Simulation summary

crystal; space group; system; functional; remark; result
triclinic Ni6Au2Sn4BiSb; No. 1; -; DFT-HSE06; -; density of states within about 0.4 eV of the Fermi level 0.346 states/eV per atom
trigonal In5Ga3Se7S; No. 156; +0.8% biaxial strain in the (0001) plane; HSE06+D3; -; "lattice constant a 3.929 Å; lattice constant c 33.68 Å; density 5.046 g/cm³; mean distance to the nearest neighbour 2.565 Å; shortest distance from Se to its first shell of neighbours 2.509 Å; longest distance from Se to its first shell of neighbours 2.617 Å"
hexagonal Mn-Ga compound Mn3Ga; No. 194; -; PBEsol+DMFT; not the ground state; "largest lasting moment of a d shell in the paramagnet 1.471 μB; largest instantaneous moment of a d shell 2.412 μB; mass enhancement of the quasiparticles 3.360"
SnTeS4; P2/m; +3% shear strain between [100] and [010]; N12; -; electron effective mass 0.51 electron masses
monoclinic SrPbHgO2Cl2; No. 8; -; DD-RSH-CAM; -; theoretical smallest direct gap 5.119 eV
tetragonal La-Au-Zn compound LaAu4Zn3; No. 123; -; DFT-PBEsol; without LO-TO splitting; highest zone-center phonon 228 cm⁻¹
CdRuNi2C; P4/mmm; +3% uniaxial strain along [100]; r2SCAN+rVV10; -; theoretical band gap 0.0 eV
orthorhombic Zr2TiCo2Si3 (zirconium titanium cobalt silicide); No. 36; -; DFT-PBEsol; -; volume 15 Å³ per atom
tetragonal Ta-Ti-W compound Ta4Ti3W; No. 123; -; PET-OMAD-S (machine-learned potential); -; lowest optical phonon at the zone centre (negative if imaginary) 43.86 cm⁻¹
rhombohedral Cs3In3P2 (cesium indium phosphide); No. 166; -; PET-MAD-S 1.6 (machine-learned potential); -; formation energy -0.2 eV per atom
hexagonal NaAlAsH; No. 186; -; DFT-r2SCAN; -; theoretical band gap 2.5 eV
monoclinic K2In2S3Te; No. 5; -1% biaxial strain in the (010) plane; DFT-HSE06; -; theoretical band gap 2.8 eV
tetragonal W-Rh compound WRh3; No. 139; -; mBEEF; -; "density of states within about 0.2 eV of the Fermi level 0.603 states/eV per atom; energy relative to the P63/mmc structure 38.54 meV/atom"
monoclinic Cs3Tl2GaO6 (cesium thallium gallium oxide); No. 12; -; DFT-PBEsol; doubtful; hole mass (harmonic mean over directions) 1.498 m_e
tetragonal Sr-Ag compound SrAg4; No. 139; +0.8% biaxial strain in the (100) plane; DFT-PBEsol; -; volume 22 Å³ per atom
Au9Zn2; C2/m; -; MACE-MPA-0 (machine-learned potential); -; volume 18 Å³ per atom